DFT results

Q: What does PBE give for the (11-20) surface of wurtzite CdS [P63mc] (10.5 Å film)?
A: The average distance from each atom to its closest neighbor is 2.514 Å, the slab thickness between the outermost nuclei is 8.641 Å and the shortest interatomic contact is 2.462 Å.

Q: What does PBEsol+U give for Mn2VPO7 [Cm] (remark: doubtful: it includes the strain energy of another functional's geometry)?
A: The alloy formation enthalpy from the C2/m parent compounds Mn2V2O7 and Mn2P2O7 is -12.21 meV per atom.

Task: estimate the PBEsol result for a CoAl5(0 0 1) slab [P2/m] (13.0 Å film).
Answer: workfunction 4.2 eV

Task: estimate the PBE result for a Ga atom occupying a Si lattice site in Ta2Si [I4/mcm] (1 in 8).
Answer: ΔE_sub 1.0 eV

Task: estimate the PET-OMAD-S (machine-learned potential) result for HfTiSi2 [P21/m].
Answer: mean atomic volume 16 Å^3/atom

Task: estimate the PBE result for the (10-10) surface of TaCu [R-3m] (5.7 Å film).
Answer: electronic density of states near the Fermi level (within about 0.2 eV) 0.912 states/eV per atom

Task: estimate the HSE06@PBE result for a two-dimensional structure of InGaSe2 [Pm] (2 layers) (remark: doubtful).
Answer: electron affinity 4.3 eV

Task: estimate the r²SCAN result for a Ti3MoN2(0 1 0) slab [Imm2] (4.1 Å film).
Answer: average distance from each atom to its closest neighbor 2.012 Å, slab thickness between the outermost nuclei 2.525 Å and shortest interatomic contact 1.972 Å

Task: estimate the r²SCAN result for CdScInSe4 [P222].
Answer: alloy formation enthalpy from the P-42m parent compounds CdIn2Se4 and CdSc2Se4 12.02 meV per atom

Task: estimate the PBE result for the (010) surface of Ga3AlS6 [Cm] (3.7 Å film).
Answer: ionization energy 5.6 eV

Task: estimate the LDA result for a neutral native Ga interstitial in GaAlP2 [R3m] (28-atom cell, from the pure elements) (remark: doubtful: it includes the strain energy of another functional's geometry).
Answer: formation energy E_f 3.2 eV

Task: estimate the PBEsol result for a neutral missing Sb atom (site 6 of 6) in GaAl5Sb6 [Cm] (36-atom cell).
Answer: mean outward relaxation of the nearest neighbours around the defect -0.253 Å and largest displacement of a host atom 0.606 Å